IrNbMg₂ in F4̄3m, no. 216 by N12 => electron effective mass m* 0.23 m_e
In₂SSe₂ in C2/m, no. 12 by TM => electron effective mass m* 0.15 m_e
AlPSiS in P3m1, no. 156, free-standing 2D crystal, 1 layer by PBEsol+D3(BJ) => electron effective mass m* 0.76 m_e
ordered PbS₀.₇₅Se₀.₂₅ in P2₁/m, no. 11 by LDA (remark: doubtful: the gap is so narrow that the bands may be inverted) => electron effective mass m* 0.12 m_e
CrCs₄SeS₃ in Cm, no. 8 by r2SCAN (remark: doubtful) => electron effective mass m* 2.44 m_e
ThSrBr₆ in Pmma, no. 51, free-standing 2D crystal, 1 layer by HISS => electron effective mass m* 1.02 m_e
VNb₃O₁₀ in Pm, no. 6 by SOGGA => electron effective mass m* 1.77 m_e
MnBaP₂S₈ in P3̄, no. 147 by PBEsol (remark: doubtful) => electron effective mass m* 0.43 m_e
Ca₄SrBaP₂Sb₂ in I4mm, no. 107 by r2SCAN => electron effective mass m* 0.51 m_e
LiAg3Cl4 in I-42m by rSCAN => electron effective mass m* 0.40 m_e
HgP₂ in Cm, no. 8 by HSE06 (remark: doubtful) => electron effective mass m* 0.13 m_e
SnSiC₄N₈ in P4̄3m, no. 215 by r2SCAN => electron effective mass m* 1.83 m_e
TeAsCl in P6₃mc, no. 186, free-standing 2D crystal, 1 layer by mBEEF => electron effective mass m* 0.18 m_e
Zn₆S₅Te in C2, no. 5 by r²SCAN+D3(BJ)-ATM => electron effective mass m* 0.19 m_e
NbK₃O₂S₂ in Fmm2, no. 42 by PBEsol => electron effective mass m* 1.16 m_e
PdBa₂Se in R3̄m, no. 166 by r2SCAN => electron effective mass m* 0.32 m_e
ZnPbSeTe in P3m1, no. 156, free-standing 2D crystal, 2 layers by r²SCAN+D3(BJ) => electron effective mass m* 0.12 m_e
CaSrBa₂Te₄ in P2/m, no. 10 by HSE06 (remark: doubtful) => electron effective mass m* 0.36 m_e
Cs3KAu4 in Im-3m by PBEsol (remark: doubtful: the gap is so narrow that the bands may be inverted) => electron effective mass m* 0.26 m_e
MoWS₃Se in C2/m, no. 12, free-standing 2D crystal, 2 layers by r²SCAN+D3(BJ) => electron effective mass m* 0.46 m_e
Ir4Bi3SbSe4 in R3 by PBEsol => electron effective mass m* 0.31 m_e
AlGaMgSe₂STe in P1, no. 1 by PBEsol => electron effective mass m* 0.22 m_e
Mn₂LiNaCl₆ in R3, no. 146 by LDA => electron effective mass m* 4.90 m_e
Ti₃SrO₇ in P2₁/m, no. 11 by MGGAC => electron effective mass m* 1.76 m_e
V₄K₃CsN₈ in P4̄m2, no. 115 by OFR2 => electron effective mass m* 0.23 m_e
ordered In₀.₂Al₀.₈Sb in I4̄m2, no. 119 by WC (remark: doubtful) => electron effective mass m* 0.09 m_e
Cd₃ZnSTe₃ in R3m, no. 160 by mTASK => electron effective mass m* 0.16 m_e
Pt₂SnSe₆ in P3̄1m, no. 162 by MVS => electron effective mass m* 0.60 m_e
ordered CaSe₀.₈Te₀.₂ in I4/m, no. 87 by PBEsol (remark: doubtful) => electron effective mass m* 0.37 m_e
HfSSe in C2/m, no. 12 by r²SCAN+D3(BJ) => electron effective mass m* 0.56 m_e
GaInSTe in R3m, no. 160 by HISS => electron effective mass m* 0.17 m_e
ordered WS₁.₅Te₀.₅ in C2/m, no. 12 by HISS => electron effective mass m* 0.51 m_e